formula  symmetry  functional  result
Y5Te4Se  I4/mmm  r²SCAN+rVV10  ρ × λ (worst axis) 154 ×10⁻¹⁶ Ω m²
Y₆Mg₅Ga  Cmmm, #65  r2SCAN  ρ × λ (worst axis) 21.1 ×10⁻¹⁶ Ω m²
Ti₃Mn₃SiAs₂  P6̄2m, #189  r2SCAN  ρ × λ (worst axis) 32.5 ×10⁻¹⁶ Ω m²; spin polarization P of the electric current -3 %
La₃InSn₆  Cmmm, #65  r2SCAN  ρ × λ (worst axis) 29.8 ×10⁻¹⁶ Ω m²